rhombohedral Na$_2$AgTlF$_6$ (sodium silver thallium fluoride) (R3)
functional: PBEsol
computed VBM–CBM gap: 0.78 eV

tetragonal NO$_2$PbTa (P4mm)
functional: HISS+SOC
computed VBM–CBM gap: 2.14 eV

monoclinic RbRuO$_3$ (rubidium ruthenium oxide) (P2$_1$/c)
functional: r2SCAN
remark: not the ground state; doubtful
computed VBM–CBM gap: 0.79 eV

TlFeSe2 (C2/m), -3% uniaxial strain along [010], other dimensions held
functional: HSE06
remark: not the ground state; doubtful: it relaxed to a cell whose proportions differ from the given one's by over 8%
computed VBM–CBM gap: 0.00 eV
observed: unstrained TlFeSe2 (C2/m): band gap 0.68 eV (electrical conductivity vs temperature)

monoclinic ordered W$_{0.25}$Mo$_{0.75}$ (P2/m), ε = +1.5% along [001], all other strain components zero
functional: r2SCAN
computed VBM–CBM gap: 0.00 eV

orthorhombic AgAlSe$_2$ (silver aluminum selenide) (Ibam)
functional: LDA
computed VBM–CBM gap: 1.55 eV
observed: AgAlSe2 (chalcopyrite, I-42d): band gap 2.55 eV

monoclinic GeSSeSn (P2$_1$/m)
functional: SCAN
computed VBM–CBM gap: 1.00 eV

monoclinic C$_{25}$H$_{23}$NSe (C2)
functional: HSE06+D3(BJ)
computed VBM–CBM gap: 2.59 eV

tetragonal LaTa$_2$Ge$_2$ (lanthanum tantalum germanide) (I4/mmm), -0.75% equibiaxial strain in (100)
functional: r2SCAN
computed VBM–CBM gap: 0.00 eV

orthorhombic intermetallic WRu$_2$Al$_6$ (Fmmm)
functional: rVV10
computed VBM–CBM gap: 0.00 eV

monoclinic Ni$_5$Ge (nickel germanide) (C2/m), +1% equibiaxial strain in (100)
functional: PBEsol
computed VBM–CBM gap: 0.00 eV

cubic BSe (F-43m)
functional: MGGAC
computed VBM–CBM gap: 0.00 eV

orthorhombic Na$_2$Se$_3$Si (Cmc2$_1$), (001)-plane biaxial strain: +1%, cell clamped out of plane
functional: HSE06
computed VBM–CBM gap: 3.12 eV

CoPt2Pd2 (I4/mmm), at 15 GPa
functional: PBEsol
computed VBM–CBM gap: 0.00 eV

monoclinic Ag$_2$CdSe$_3$SiTe (Cm), at 0.5 gigapascals
functional: r2SCAN0
computed VBM–CBM gap: 2.11 eV

trigonal CGe$_5$NbSi$_5$ (P3m1)
functional: r2SCAN
computed VBM–CBM gap: 0.00 eV